HSE06 hybrid DFT run on GaAl3P4 in No. 215, Rh_{Al} center, chemically ordered alloy finished: minimum Rh–P interatomic distance in charge state -2 = 2.33 Å, Rh displacement from the ideal lattice site, charge state -2 = 0.16 Å
BEEF-vdW on rev-vdW-DF2 geometries run on rutile SnO2, clean (110) surface, ordered monolayer of the amine C12H27N (R-NH2 → RNH2*, R = dodecyl) (remark: not checked against measurements; sensitive to the slab's thickness; a small difference, which magnifies errors) finished: grafting energy per additional molecule between grafting densities of 2.33 and 3.11 nm⁻² (negative = favourable) = -1.3 eV
r2SCAN meta-GGA run on monoclinic (P21/c) HfO2 where Y and Ti occupy 12.5% and 6.25% of the cation sites and compensating vacancies occupy 3.12% of the O sites, fully relaxed, single Hf26Y4Ti2O62 SQS (remark: not checked against measurements; the polar phase is strongly distorted) finished: relative energy with respect to the ferroelectric Pca2_1 phase = -38.9 meV per formula unit
r2SCAN+rVV10 run on HfCp(NMe2)3 adsorbed on bare In0.5Ga0.5As(110), molecularly adsorbed at 0.51 per nm² (remark: the alloy is an ordered stand-in) finished: total Bader charge summed over the adsorbate atoms, net of nuclear charge = 0.09 e, adsorption-induced vacuum level shift = -0.84 eV
B3LYP-D4/C-PCM run on second intermediate in the aqueous oxidation of the Si-H bond of Si(SiH3)(SnH3)(OH)-H (a cluster model of SiGeSn) by peracetic acid, 3 further explicit waters, etchant at 1 mol/L, multistep oxidation; at this point: adduct finished: Si–H distance to the leaving group = 1.480 Å
HSE06 on r2SCAN geometries run on amorphous In-Ga oxide (In:Ga = 1:5), Ga atom (bonded to 4 O; 3.75 Å from the defect) at an O vacancy (charge 0; the missing O was bonded to 3 Ga; nearest metals Ga at 1.5 Å, Ga at 1.6 Å, Ga at 2.1 Å, Ga at 3.3 Å and Ga at 3.4 Å) (remark: such values missed their lab check; a learned potential made the glass; the sign means little, as η is near 1) finished: ⁷¹Ga QCC (C_Q) = -24.6 MHz
HSE06 on r2SCAN+rVV10 geometries run on layered hexagonal phase of ZnO with indium on 12.5% of the cation sites and a compensating cation-vacancy concentration of 6.25% of those sites, constrained to stay flat, fully relaxed, single Zn39In6O48 SQS (remark: this method missed its lab check) finished: calculated band gap (counting any defect levels) = 2.52 eV
r2SCAN meta-GGA run on TaN in No. 187, Ir diffusing interstitially (remark: not checked against measurements) finished: activation energy for migration within the (001) plane = 2.25 eV, Em (3D), upper bound = 3.86 eV, solution energy at the highest saddle point, relative to bulk Ir = 14.74 eV
HSE06 hybrid DFT run on 4H-SiC in P63mc, Mg on Si's site next to interstitial H, in its lowest form at each charge (remark: not checked against measurements) finished: lowest eigenvalue of the elastic dipole tensor in charge state +1, with the Fermi level at the VBM (positive for lattice expansion) = 8.4 eV, middle eigenvalue of the elastic dipole tensor, charge state +1, EF at the valence band maximum (positive for lattice expansion) = 15.2 eV, largest eigenvalue of the defect force-dipole tensor at charge +1, with the Fermi level at the valence band edge (positive when the defect expands the lattice) = 16.1 eV
HSE06 hybrid DFT run on cubic Dy2O3, Ce_{Dy} center, 8a site, CN = 6 (O), d_avg = 2.28 Å (remark: not checked against measurements) finished: zero-phonon line for hole capture in charge state 0 = 3.19 eV, structural relaxation energy after a defect of charge 0 captures a hole = 1.20 eV, average phonon energy for hole capture in charge state 0 = 65 meV, lower bound on the Huang–Rhys factor S for hole capture in charge state 0 = 18.4, classical energy barrier for hole capture by multiphonon emission at charge 0 = 0.83 eV, luminescence band maximum for radiative capture of a hole by the defect with charge 0 = 1.99 eV
ωB97M-V/SMD//B3LYP-D4 run on oxalic-acid-induced rupture of the Al-N linkage in the Al(OH)2(H2O)-NHAl(OH)2(H2O) cluster (a model of AlN) in aqueous solution, explicit solvation by 3 further H2O, 1 mol dm⁻³ etchant, mechanism in which the metal first coordinates the new ligand (remark: this method missed its lab check; no saddle was found, so a constrained structure stands in for it; includes the metal's uptake of water; the metal may hold too few waters; forms with a further bridge, which can be much lower, were left out) finished: Gibbs free energy change ΔG on going from the separated reactants to the second TS (Al–O bond formation) at 25 °C = -32.3 kJ/mol
DD-PBE0 on HSE06 geometries run on zinc-blende GaP, (Va_{Ga} + N_{P}) complex, charge -1, spin 1, about C3v symmetry, nucleus: Ga with 4 P at 2.36 to 2.37 Å, 4.6 Å from the atom with the most spin, mean of 6 alike finished: net spin within the atom's Voronoi cell = -0.001 electrons
HSE06 hybrid DFT run on O on As's site near the interface of Al2O3 on As-terminated In0.5Ga0.5As(001), 7.3 Å into the In0.5Ga0.5As from interface 1, the upper As-terminated (001) face of In0.5Ga0.5As against Al2O3, at a site bonded to 2 Ga + 2 In (remark: one site in one model; one charge is only metastable; this method missed its lab check) finished: vertical trap level above EV of In0.5Ga0.5As, charge state 0 → +1 = 0.33 eV, energy gained by relaxing the defect in charge state +1 from the geometry of charge state 0 = 0.51 eV, offset ΔQ of the potential energy minima in the configuration coordinate diagram, +1/0 = 5.3 amu^½ Å
DLPNO-CCSD(T)/CBS//B3LYP-D4 plus ωB97M-V/SMD solvation run on Si–Si bond scission in SiH2F-SiH3 (Si cluster model) by aqueous F⁻ in the presence of NH4⁺, associative route in 1 M pre-associated etchant with 3 extra explicit solvent waters, an alternative to the lowest-lying route located (remark: this method missed its lab check; rough, as a constrained structure stands in for a saddle) finished: largest free energy barrier at 25 °C measured from the reactants or any preceding minimum = 75.0 kJ/mol
r2SCAN ΔSCF on r2SCAN+rVV10 geometries run on amorphous Al2O3 with 7.2 F per nm², surface O atom (bonded to 3 Al; 3.7 Å below the adsorbate-free surface's top heavy atom) beside intact adsorbed AlMe2(OiPr), coverage 0.90 per nm² (remark: its lab check passed, but had no case like this; one small patch, and a learned potential made the glass; the surface is metastable, as it has a lower form; a bond of the surface opens) finished: O 1s BE (vs. E_vac of the adsorbate-free surface, one-point calibration to experiment) = 537.48 eV, binding energy offset of the oxygen 1s photoemission peak from the substrate's own peak = -0.24 eV, initial-state term of ΔEB(O 1s) relative to the substrate line = -0.35 eV, relaxation contribution to the O 1s chemical shift with respect to the substrate peak = 0.11 eV
r2SCAN on r2SCAN+rVV10 geometries run on α-cristobalite SiO2(101) surface with 4.9 single silanol groups per nm², surface O atom (bonded to Si, and to Sb of the adsorbate; 0.4 Å below the adsorbate-free surface's top heavy atom) beside the adsorbed product of the step O-H* + Sb(NMe2)3 → O-Sb(NMe2)2* + HNMe2, θ = 0.61 nm⁻² (remark: the product may have lower forms) finished: Q_Bader of O (ground state) = -1.47 e
ωB97M-V/SMD//B3LYP-D4 run on cleavage of the Si-N bond in Si(NH2)2(OH)-NHSiH3, a cluster model of silicon nitride, by NH2OH via its O atom, in water, associative attack at 1 molar etchant, with 3 more water molecules included explicitly (remark: this method missed its lab check; no saddle was found, so a constrained structure stands in for it) finished: Gibbs free energy of TS4 (Si–N cleavage and H transfer) relative to the separated reactants at 25 °C = 51.0 kJ/mol
RPBE run on Lu2Ni2In in Cmmm, with the a axis shorter than b (remark: not checked against measurements) finished: aa component of the squared intraband plasma frequency, (ħω_p,aa)² = 26.8 eV², b-axis Drude plasma energy squared = 8.83 eV², squared Drude plasma frequency (ħω_p)² along c = 25.2 eV²
rev-vdW-DF2 run on clean monoclinic HfO2(-111), ordered monolayer of the phosphonic acid C7H9O3P (R-PO(OH)2 → RPO3H* + H*, R = benzyl, H* on a surface anion), 1-molecule cell, 2.29 molecules/nm² (remark: this kind of calculation missed its lab check; such changes were mostly too negative; protons moved, so the layer isn't quite the equation's product) finished: work function shift ΔΦ on coating (vacuum-level step, excluding band bending) = -0.92 eV
optB86b-vdW on r2SCAN geometries run on NiSi in No. 62, vacancy-mediated Pt diffusion, from Pt_Si plus V_Si, ground-state pair has Pt moved to the Ni sublattice, lattice parameters b < a < c (remark: not checked against measurements; may not be converged with the cell's size; the host rearranges differently round the pair and the lone vacancy) finished: solute–vacancy binding enthalpy at 0 K (positive when the pair is bound) = 0.34 eV
r2SCAN+rVV10 run on freestanding (001)-oriented antipolar Pbca Hf0.5Zr0.5O2 thin film with a thickness of 6 cation layers, indexed on a 10.0 × 5.2 × 5.1 Å cell, Hf and Zr in alternate planes, bare, doped with 1 Ge for Hf per 53 Å² cell, dopants in the second cation layer (remark: not checked against measurements) finished: mean doping-induced bond-vector change in cation layer 1 from the dopant-side face = 0.54 Å, mean doping-induced bond-vector change in cation layer 2 from the dopant-side face = 0.42 Å, mean doping-induced bond-vector change in cation layer 3 from the dopant-side face = 0.08 Å, mean doping-induced bond-vector change in cation layer 4 from the dopant-side face = 0.02 Å, mean doping-induced bond-vector change in cation layer 5 from the dopant-side face = 0.01 Å, mean doping-induced bond-vector change in cation layer 6 from the dopant-side face = 0.00 Å
LAK on r2SCAN geometries run on Ga-Zn-O in the amorphous phase (Ga:Zn at. ratio 5:1), O atom (bonded to 2 Ga and 1 Zn; to 3 Ga and 1 Zn without the defect; 2.87 Å from the defect) at an O vacancy holding two H (charge +2; as one H on metal and a hydroxyl; the missing O was bonded to 3 Ga; nearest metals Ga at 1.6 Å, Ga at 2.6 Å, Ga at 3.0 Å, Ga at 3.3 Å and Ga at 3.3 Å) (remark: such values missed their lab check; a learned potential made the glass) finished: ¹⁷O quadrupole coupling C_Q (eQV_zz/h) = 4.37 MHz
HSE06 (relaxed in HSE06) run on interstitial hydrogen in amorphous tin zinc oxide (Sn:Zn = 1:1), site-averaged, EF at the CBM, relative to ½H2 (remark: a learned potential made the glass; not checked against measurements) finished: formation energy of the defect in the +1 charge state = -0.85 eV, ΔEf for q = -1, considering only hydridic H for q = -1 = 1.19 eV
r2SCAN meta-GGA run on H interstitial near the a-SiO2/β-Ga2O3(-201) interface, 5.2 Å into the β-Ga2O3 from interface 1, bonded to 1 O at charge +1, bonded to 1 Ga at charge -1 (remark: one site in one model; shallow levels aren't counted; its depth differs with its charge) finished: stable charge across the gap of β-Ga2O3 = 1 e
LAK on r2SCAN geometries run on α-Ga2O3 (R-3c) with Hf on 3.12% of the Ga sites (1.3×10²¹ cm⁻³), periodic array of neutral dopants, at the undoped r2SCAN lattice, no spin-orbit coupling (remark: the same calculation in HSE06 missed its lab check) finished: optical effective mass for the same electron doping modeled by a rigid Fermi-level shift in the undoped host = 0.438 mₑ, unscreened plasma frequency ħω_p (rigid-band model of the undoped host, same electron density) = 2.02 eV
PBEsol on r2SCAN geometries run on substitutional Sn on the Ru site in amorphous Ru50Zr50, averaged over the different sites (remark: not checked against measurements; a learned potential made the glass; some hops differ from the host atom's; sites were chosen for an easy hop of the host's atom) finished: impurity–vacancy binding energy with a neighboring V_Ru (positive values mean attraction) = 0.08 eV
harmonic transition-state theory on r2SCAN+rVV10//rev-vdW-DF2 run on *CH2CH(CH2)O + *O → *CH2CH(CH)O + *OH on Ir(100) (remark: the same calculation in rev-vdW-DF2 missed its lab check on barriers) finished: log10 of the site-normalized forward rate constant in s⁻¹ at unit coverages, 200 °C = 3.4, log10 of the site-normalized forward rate constant in s⁻¹ at unit coverages, 300 °C = 5.1, log10 of the site-normalized forward rate constant in s⁻¹ at unit coverages, 400 °C = 6.2, 300 °C reverse rate constant per site at unit coverages, log10(k/s⁻¹) = 3.5
r2SCAN meta-GGA run on Mo2C in No. 60, vacancy-mediated Fe diffusion, Mo-site substitution plus Mo vacancy, a < c < b cell convention, element-rich limits at the elemental phases or spontaneous vacancy onset, ignoring other compounds (remark: this method missed its lab check; diffusion in real samples may be far faster) finished: activation energy of diffusion with equilibrium vacancies, Mo-rich = 4.95 eV, activation energy of diffusion with equilibrium vacancies, C-rich = 4.69 eV
r2SCAN ΔSCF run on In-Ga-O in the amorphous phase (In:Ga at. ratio 3:1), In atom (with a share of the trapped electrons; neighbours O at 2.12, 2.26, 2.41, 2.46 and 2.53 Å; nearest metal Ga at 3.24 Å; 1.85 Å from the defect) at an O vacancy (charge 0; the missing O was bonded to 2 In and 1 Ga; nearest metals In at 1.9 Å, In at 2.1 Å, Ga at 2.1 Å, In at 3.4 Å and In at 3.5 Å) (remark: not checked against measurements; a learned potential made the glass; it may ionize in a larger cell) finished: EB(In 3d) − ⟨EB(In 3d, defect-free film)⟩ = -0.43 eV
DFT-LDA run on Ruddlesden-Popper phase Sr5Ti4O13 with 2 Pb substituted for Sr in a cell of 2 formula units, lowest-energy configuration found, zero stress, SG P-1, ideal RP axes a ≤ b, single-domain, 0 K, strain held fixed (remark: the same calculation in r2SCAN+rVV10 missed its lab check) finished: effective dielectric constant along the a axis over a ±1 MV/cm field range = 151, change in a-axis polarization from 0 to 1 MV/cm = 13.26 μC/cm², energy storage density at 1 MV/cm along the a axis = 5.47 J/cm³
RPBE//rev-vdW-DF2 run on dissociation of adsorbed CH3OH into adsorbed CH2OH and H on CO-precovered Rh(211) (9.4 CO per nm²), in-plane cell area 1.07 nm² (remark: the barrier may be far too high, as the path may not begin at the reactant's lowest pose) finished: reverse activation energy relative to the separately adsorbed products = 0.08 eV, ΔΔE_TS (covered − clean, each vs. gas phase) = 1.08 eV
rev-vdW-DF2//r2SCAN+rVV10 run on initially bare GaN(10-10), after replacing 3.0 N per nm² by 3 Br each, reaction N(surface) + 3 HBr(g) → 3 Br(surface) + NH3(g), 0.99 nm² cell (remark: not checked against measurements; a rebuilt layer, which a real surface needn't reach) finished: average ΔE of reaction over the coverage range from zero to the present coverage = -3.63 eV, interval-averaged reaction energy (coverage from 2.0/nm² to the current coverage) = -2.66 eV